MnPdTe4 (C2/m) by r²SCAN+rVV10 => calculated E$_g$^SOC 0.00 eV
K3 Pu1 Se6 Th2 (C2/m, No. 12) by r²SCAN+rVV10 => calculated E$_g$^SOC 0.00 eV
Ge2 S5 Sb2 (P$\bar{3}$m1, No. 164) by HSE06 => calculated E$_g$^SOC 0.06 eV
Ag1 Au5 In1 (C2/c, No. 15) by r2SCAN => calculated E$_g$^SOC 0.00 eV
Au1 Pd3 Pt1 (P2$_1$/c, No. 14) by r2SCAN => calculated E$_g$^SOC 0.00 eV
Rb3LiU2S6 (C2/m) by r²SCAN+rVV10 => calculated E$_g$^SOC 0.13 eV
ordered Hf$_{0.5}$Ti$_{0.5}$Si (Pmc2$_1$, No. 26) by r2SCAN => calculated E$_g$^SOC 0.00 eV
K4PaPu3O12 (Im-3m) by r²SCAN+U => calculated E$_g$^SOC 1.54 eV
ordered Hf$_{0.5}$Ti$_{0.5}$Au (P4mm, No. 99) by r2SCAN => calculated E$_g$^SOC 0.00 eV
Ir1 N1 Pt1 Sr2 (P4/mmm, No. 123) by HSE06 => calculated E$_g$^SOC 0.00 eV
Ce1 Eu1 Ni2 Sn4 (Amm2, No. 38) by r2SCAN => calculated E$_g$^SOC 0.00 eV
Cu1 Pt1 Zr1 (I4mm, No. 107) by r2SCAN => calculated E$_g$^SOC 0.00 eV
Au6 Ni1 Zn2 (C2/m, No. 12) by r2SCAN => calculated E$_g$^SOC 0.00 eV
Au2InSb (Amm2) by HSE06 => calculated E$_g$^SOC 0.00 eV
Cu1 Ga1 Ir1 Mn1 (F$\bar{4}$3m, No. 216) by r2SCAN => calculated E$_g$^SOC 0.00 eV
Ge1 Sc4 Se2 Te1 (P2/m, No. 10) by HSE06 => calculated E$_g$^SOC 0.00 eV
Ba1 Se1 Te1 (Imm2, No. 44) by HSE06 => calculated E$_g$^SOC 0.00 eV
α-U$_2$N$_3$ by r2SCAN => calculated E$_g$^SOC 0.00 eV
AgBiSn2S4 (P2/m) by r2SCAN => calculated E$_g$^SOC 0.00 eV
Tl2Cr3Se6 (C2/m) by r2SCAN => calculated E$_g$^SOC 0.00 eV
Bi2InO5 (Pnma) by HSE06 => calculated E$_g$^SOC 0.00 eV
Ba2 Ge4 Pt5 (Cmce, No. 64) by r2SCAN => calculated E$_g$^SOC 0.00 eV
CmVO4 (I41/amd) by r2SCAN => calculated E$_g$^SOC 1.97 eV
Al11 W4 (P$\bar{1}$, No. 2) by r2SCAN => calculated E$_g$^SOC 0.00 eV